Computed values

Q: What does r²SCAN+rVV10 give for the InF3 (11-20)/AgAlTe2 (101) interface, lattice match 2?
A: The work of separation is 1.27 J/m², the shortest distance across is 1.72 Å and the interface dipole is 1.58 eV.

Task: estimate the r²SCAN+rVV10 result for the trigonal La2O3 (0001)/SrGd2O4 (100) interface, lattice match 2.
Answer: work of separation 1.04 J/m², shortest distance across 2.36 Å and interface dipole 1.22 eV

Task: estimate the r²SCAN+rVV10 result for a Nb (110) coating on rutile-structured MgF2 (110) (remark: this method failed a lab check: a work of adhesion's change between two substrates).
Answer: work of separation 0.830 J/m², work of adhesion (at most twice the metal's surface energy) 0.832 J/m² and contact angle 132 degrees

Q: What does r²SCAN+rVV10 give for the TaS2 (0001)/PtIn2 (111) interface?
A: The work of separation is 1.07 J/m², the shortest distance across is 2.56 Å and the contact potential is 1.91 eV.